DFT results

According to DFT (r2SCAN), the (110) face of chalcopyrite lithium indium telluride (space group I-42d, tetragonal) has an adsorption energy of whole H2 in r2SCAN of -0.09 eV. According to DFT (r2SCAN), the (10-2) face of F1 Mo1 O4 Tm1 (space group P2_1/c, monoclinic) has an adsorption energy of whole H2 in r2SCAN of -0.12 eV. At the DFT (r2SCAN) level, the (111) face of A15 Ta3Au shows an adsorption energy of whole H2 in r2SCAN of -0.53 eV. At the DFT (r2SCAN) level, the (10-11) face of PuSi2 (plutonium disilicide) (space group P6/mmm, hexagonal) shows an adsorption energy of whole H2 in r2SCAN of -0.18 eV. According to DFT (r2SCAN), the (001) face of Ge1 Sc5 Te4 (space group I4/m, tetragonal) has an adsorption energy of whole H2 in r2SCAN of -0.21 eV. At the DFT (r2SCAN) level, the (101) face of C1 Hf4 N1 (space group I4_1md, tetragonal) shows an adsorption energy of whole H2 in r2SCAN of -0.32 eV. According to DFT (r2SCAN), the (10-11) face of Cu4 In1 P10 (space group R3m, rhombohedral) has an adsorption energy of whole H2 in r2SCAN of -0.17 eV. According to DFT (r2SCAN), the (001) face of Ge1 O8 Zr3 (space group I-42m, tetragonal) has an adsorption energy of whole H2 in r2SCAN of -0.11 eV.